Simulation summary

At the hybrid DFT (HSE06) level, H₆N₄NiO₄ (space group C2/m, no. 12) (at 6 GPa) shows an onset of strong absorption (10 per μm) of 3.792 eV, a reflectance at 589 nm of 11.30 %, a refractive index at 589 nm of 2.013, an extinction coefficient at 589 nm of 0.000, a refractive index at 193 nm of 1.603 and an extinction coefficient at 193 nm of 0.774.
At the B1WC level, AgInTe₂ (space group Pmc2₁, no. 26) shows an onset of strong absorption (10 per μm) of 2.231 eV, a reflectance at 589 nm of 27.61 %, a refractive index at 589 nm of 3.158, an extinction coefficient at 589 nm of 0.400, a refractive index at 193 nm of 1.579 and an extinction coefficient at 193 nm of 2.244. When AgInTe2 (chalcopyrite, I-42d) is measured, the refractive index is 3.4.
At the SCAN0 level, high-temperature BaO₃Si shows an onset of strong absorption (10 per μm) of 8.470 eV, a reflectance at 589 nm of 5.720 %, a refractive index at 589 nm of 1.629, an extinction coefficient at 589 nm of 0.000, a refractive index at 193 nm of 1.775 and an extinction coefficient at 193 nm of 0.000. When BaO3Si (P212121) is measured, the refractive index is 1.67.
According to TASK, Ga₄N₃P (space group Cm, no. 8) has an onset of strong absorption (10 per μm) of 3.740 eV, a reflectance at 589 nm of 19.37 %, a refractive index at 589 nm of 2.567, an extinction coefficient at 589 nm of 0.109, a refractive index at 193 nm of 2.729 and an extinction coefficient at 193 nm of 1.407.